We ran SevenNet-0 (machine-learned potential) on NaAg4As2 (R-3m) and found that its atomic volume is 20.8 Å³/atom.
We ran PBE+D3(BJ) on Hg2AsI (R3m) and found that its lowest zone-centre optic mode frequency (negative when imaginary) is 17.13 cm-1.
When FeCr2O4 (Fd-3m) (-2% biaxial strain in the (001) plane) is calculated with PBEsol, the maximum atom-resolved spin moment is 2.989 Bohr magnetons, the energy difference ΔE with respect to the unstrained lattice is 6.291 meV per atom and the ⟨σ∥⟩ (tension positive) is -5.013 GPa.
We ran PBE on a 2D sheet of SnGaSbTe4 (remark: doubtful) and found that its work function φ is 4.96 eV.
When AlB3N4 (Pmm2) is calculated with GFN1-xTB (tight binding) (remark: doubtful: it relaxed to a cell whose proportions differ from the given one's by over 8%), the atomic volume is 11.5 Å³/atom.
When PbHfMoO6 (F-43m) is calculated with PET-MAD-S 1.6 (machine-learned potential) (remark: without LO-TO splitting), the top zone-centre optical mode is 913 cm-1.
When HfZrNb2O8 (P2/m) (uniaxial strain ε = +1.6% along [001]) is calculated with PBE, the maximum first-shell bond length around niobium is 2.196 Å and the mean transverse normal strain is -0.599 %.
When InGaAsSb (Pmm2) (under biaxial strain of +3% in the (001) plane, other dimensions fixed) is calculated with PBEsol, the calculated bandgap is 0.00 eV.